[r2SCAN+rVV10] α-cristobalite SiO₂(101) slab bearing 4.9 single silanols (≡Si-OH) per square nanometer of surface, band of the bend of OH bonded to Si (mixed with the Si-O stretch of O bonded to Hf and Si; the lower in wavenumber of 2 such; one mode per cell) at the reacting site after the step Hf-O-H* + SiH(NMe2)3 → Hf-O-SiH(NMe2)2* + HNMe2 (earlier: HfCl4 binds at O-H and loses Cl as HCl, then H2O replaces the grafted group's Cl with OH, releasing HCl (three times)), 1.6 nm² cell (remark: not checked against measurements; the product may have lower forms): out-of-plane IR intensity per cell = 29 km/mol
[HSE06 on r2SCAN geometries] amorphous In-Ga-Zn-O (In:Ga:Zn = 1:3:2), Zn atom (bonded to 4 O; 3.35 Å from the defect) at an O vacancy (charge +2; the missing O was bonded to 1 In, 1 Ga and 2 Zn; nearest metals Ga at 1.9 Å, Zn at 2.3 Å, Zn at 2.3 Å, In at 2.8 Å and Zn at 3.4 Å) (remark: such values missed their lab check; a learned potential made the glass): zinc-67 quadrupolar coupling C_Q = -16.2 MHz
[HSE06 on r2SCAN geometries] amorphous In-Ga-Zn oxide (In:Ga:Zn = 2:1:3), O atom (bonded to 2 In and 2 Zn at 1.95 to 2.20 Å), defect-free, quenched sample 6 (remark: such values missed their lab check; a learned potential made the glass): ¹⁷O quadrupole coupling constant (C_Q) = 1.46 MHz
[LAK on r2SCAN geometries] amorphous In-Ga-O with In:Ga = 1:1, O atom (bonded to 1 In and 2 Ga; 2.82 Å from the defect) at interstitial H (charge +1; as a hydroxyl; nearest metals Ga at 2.3 Å, Ga at 2.4 Å, Ga at 2.7 Å, Ga at 2.8 Å and In at 2.9 Å) (remark: such values missed their lab check; a learned potential made the glass): ¹⁷O quadrupole coupling constant (C_Q) = 3.74 MHz
[rev-vdW-DF2] the reaction Si3H8* → SiH3SiH2* + SiH3* on Si-terminated NbSi2(10-12) precovered with 6.5 Br per nm², 1.53 nm² cell (remark: this method missed its lab check on clean surfaces' barriers; the surface itself rearranges; the layer rearranges into a higher form than its reference, and a lower one may exist; an adsorbed state may be short-lived; only an estimate, as no saddle converged): reverse Ea relative to isolated adsorbed products = 2.61 eV
[PBEsol on HSE06 geometries] GaAs, Ga_As–Te_As pair, charge 0, spin 1/2, about Cs symmetry, nucleus: Ga with 4 As at 2.46 Å, 6.18 Å from the atom with the most spin: spin density integrated over the atom's Voronoi cell = 0.022 electrons
[r²SCAN] amorphous In-Ga-Zn-O (In:Ga:Zn = 3:1:1), In atom (neighbours O at 2.06, 2.08, 2.29 and 2.35 Å; H at 1.75 Å; nearest metal Zn at 3.14 Å; 1.75 Å from the defect) at an O vacancy holding one H (charge -1; as H on metal; the missing O was bonded to 4 In; nearest metals In at 2.1 Å, In at 2.1 Å, In at 2.5 Å, In at 2.6 Å and In at 2.8 Å) (remark: not checked against measurements; a learned potential made the glass; it may ionize in a larger cell; metals trap two of the electrons, and in HSE06 such forms are almost never as stable as charge +1; without the cell's charged background, about 0.2 eV higher per unit of positive charge; with the core hole its sign may differ): In 1s BE shift (initial state only) vs. mean In BE of the defect-free film = 0.20 eV, initial-state ΔBE(In 1s) vs. the same atom without the defect = 0.12 eV
[PBEsol ΔSCF on r2SCAN+rVV10 geometries] clean Cu(111) surface, Si atom (bonded to 2 H and 2 N, and to 2 Cu of the surface) of intact adsorbed SiH2(NHtBu)2, coverage 0.67 per nm² (remark: its lab check passed, but had no case like this): Si 2p3/2 core-level binding energy relative to EF (calibrated against one experimental peak) = 100.83 eV
[r²SCAN] amorphous In-Zn-O with In:Zn = 1:2, O atom (bonded to 2 In and 2 Zn; 2.85 Å from the defect) (the lower in shift of 2 such) at an O vacancy with two H 4.1 and 4.2 Å away (charge 0; as two H on metals; the missing O was bonded to 4 In; the metals nearest to the vacant site are In at 2.3 Å, In at 2.6 Å, In at 2.6 Å, In at 2.8 Å and Zn at 3.0 Å) (remark: not checked against measurements; a learned potential made the glass; with the core hole its sign may differ): O 1s BE shift (initial state only) vs. mean O BE of the defect-free film = 0.21 eV, initial-state ΔBE(O 1s) vs. the same atom without the defect = 0.09 eV
[DD-RSH-CAM + a hydrogenic model with r2SCAN's band mass] BiSbTe3 [P2/m], Mg on Bi's site, an ordered alloy (remark: an unsure finite-size correction; spin-orbit coupling matters here, and is left out; this method missed its lab check): acceptor ionization energy (1-/0) = 0.00 eV, (1-/0) thermodynamic transition level below the conduction band edge = 0.47 eV
[r²SCAN] amorphous In-Ga-Zn-O (In:Ga:Zn = 1:1:2), O atom (bonded to 1 In, 1 Ga and 2 Zn; 3.13 Å from the defect) at an O vacancy holding one H (charge +1; as H on metal; the missing O was bonded to 2 In and 2 Zn; nearest metals Zn at 1.7 Å, In at 2.2 Å, In at 2.5 Å, Zn at 2.7 Å and Ga at 3.2 Å) (remark: such values missed their lab check; a learned potential made the glass): ¹⁷O quadrupole coupling constant (C_Q) = 1.81 MHz, electric field gradient asymmetry parameter = 0.84
[r²SCAN] BAs [No. 216], Cd_B substitutional defect at a 30° Shockley partial with B core, Burgers vector 1/6⟨112⟩, line along ⟨110⟩, glide plane (111), core structure: glide set, with its core atoms paired along the line, one defect per 13.5 Å of line (remark: this method missed its lab check in Si): binding energy to the dislocation in charge state 0 (positive = attractive) = 1.41 eV